When Au2SiTe3 (Cmc21) is calculated with HSE06+D3 (remark: without LO-TO splitting), the top optical phonon is 385 cm⁻¹. When triclinic ZnAlCl₄ (P1̄, #2) is calculated with r2SCAN+D3(BJ), the highest zone-centre vibration of the computed cell is 549.6 cm⁻¹.